monoclinic Cs2KInBrCl3 (Pm) / revTPSS (remark: doubtful: it includes the strain energy of another functional's geometry) / energy relative to the composition-weighted average of Cs2KInBr4 and Cs2KInCl4 in their P2/m forms 3.778 meV atom⁻¹